formula & system & functional & remark & thermochemical threshold Eth(0 K) [eV] \\
\hline
electron-impact fragmentation of MoCl6 gas into the cation MoCl5⁺ and the atomic anion Cl⁻ & - & PBE0-D3(BJ)//ωB97X-D3(BJ) & not checked against measurements & 6.96 \\
gas-phase dissociative ionization e⁻ + W(NMe2) → W⁺ + NMe2 + 2 e⁻ & - & CCSD(T)//ωB97X-D3(BJ) & not checked against measurements & 11.21 \\
Br⁺ fragment ion production via e⁻ + SiHBr2 → SiHBr + Br⁺ + 2e⁻ in the gas phase & - & CCSD(T)//ωB97X-D3(BJ) & not checked against measurements & 14.24 \\
H⁺ fragment ion production via e⁻ + SnH3Cl → SnH2Cl + H⁺ + 2e⁻ in the gas phase & - & B2GP-PLYP-D3(BJ)//ωB97X-D3(BJ) & not checked against measurements & 16.65 \\
gas-phase dissociative electron attachment e⁻ + Ta(O)Me2 → TaMe2⁻ + O & - & PBE0-D3(BJ)//ωB97X-D3(BJ) & not checked against measurements; a ground state's spin is unsure & 7.76 \\
gas-phase dissociative ionization e⁻ + BCl(NMe2)2 → BCl(NMe2) + NMe2⁺ + 2 e⁻ & - & r2SCAN-D4//ωB97X-D3(BJ) & not checked against measurements; a ground state's spin is unsure; the ion is taken intact, though it has a lower isomer & 12.96 \\
reaction Mn(CO)(g) + e⁻ → Mn⁺(g) + CO(g) + 2e⁻ & - & ωB97M-V//ωB97X-D3(BJ) & not checked against measurements & 7.57 \\
gas-phase dissociative ionization e⁻ + InMe(PH3) → In(PH3)⁺ + CH3 + 2 e⁻ & - & B2GP-PLYP-D3(BJ)//ωB97X-D3(BJ) & not checked against measurements & 7.33 \\
F⁺ fragment ion production via e⁻ + LaF2 → LaF + F⁺ + 2e⁻ in the gas phase & - & B2GP-PLYP-D3(BJ)//ωB97X-D3(BJ) & not checked against measurements & 23.96 \\
gas-phase ion-pair formation e⁻ + GeH2(OMe) → GeH2⁻ + OCH3⁺ (rearranged) + e⁻ & - & CCSD(T)//ωB97X-D3(BJ) & not checked against measurements & 8.74 \\
electron-impact fragmentation of TeI3 gas into the cation TeI2⁺ and the atomic anion I⁻ & - & r2SCAN-D4//ωB97X-D3(BJ) & not checked against measurements & 5.89 \\
the gas-phase dissociative electron attachment e⁻ + BCl(NH2)2 → B(NH2)2⁻ + Cl & - & PBE0-D3(BJ)//ωB97X-D3(BJ) & not checked against measurements & 5.32 \\
the gas-phase dissociative ionization e⁻ + MeOCH2CH2OMe → CH3OCH2CH2O⁺ (as loosely held pieces) + CH3 + 2 e⁻ & parent molecule: 1,2-dimethoxyethane & CCSD(T)//ωB97X-D3(BJ) & - & 9.08 \\
gas-phase dissociative ionization e⁻ + SeMe(SMe) → SeMe⁺ + SMe + 2 e⁻ & - & r2SCAN-D4//ωB97X-D3(BJ) & not checked against measurements & 11.15 \\
SnFBr + F⁻ channel of DEA to gaseous SnF2Br & - & B2GP-PLYP-D3(BJ)//ωB97X-D3(BJ) & not checked against measurements & -0.63 \\
electron-impact fragmentation of SiBr3 gas into the cation SiBr2⁺ and the atomic anion Br⁻ & - & PBE0-D3(BJ)//ωB97X-D3(BJ) & not checked against measurements & 8.20 \\
gas-phase dissociative ionization e⁻ + Mo(CO)(PMe3) → Mo(CO)⁺ + PMe3 + 2 e⁻ & - & PBE0-D3(BJ)//ωB97X-D3(BJ) & not checked against measurements & 8.14 \\
gas-phase dissociative ionization e⁻ + LaH(OMe)2 → La(OMe)2⁺ + H + 2 e⁻ & - & B2GP-PLYP-D3(BJ)//ωB97X-D3(BJ) & not checked against measurements & 7.45 \\
gas-phase DEA reaction GeCl2I2 + e⁻ → GeCl2I⁻ + I & - & CCSD(T)//ωB97X-D3(BJ) & not checked against measurements & -1.39 \\
process e⁻ + Ta(GeH3)Cl4 → TaCl4 + GeH3⁻ (dissociative attachment, gas phase) & - & PBE0-D3(BJ)//ωB97X-D3(BJ) & not checked against measurements & 0.24 \\
H⁺ fragment ion production via e⁻ + SiHF → SiF + H⁺ + 2e⁻ in the gas phase & - & r2SCAN-D4//ωB97X-D3(BJ) & not checked against measurements & 16.62 \\
SO2(OH) + F⁻ channel of DEA to gaseous FSO3H & parent molecule: fluorosulfonic acid & ωB97M-V//ωB97X-D3(BJ) & not checked against measurements & 1.24 \\
gas-phase dissociative ionization e⁻ + GaMe2(SiCl3) → GaMe2 + SiCl3⁺ + 2 e⁻ & - & r2SCAN-D4//ωB97X-D3(BJ) & not checked against measurements & 10.88 \\
gas-phase ion-pair formation e⁻ + Si2Me6 → SiMe2(SiMe3)⁺ + CH3⁻ + e⁻ & - & ωB97M-V//ωB97X-D3(BJ) & not checked against measurements & 9.69 \\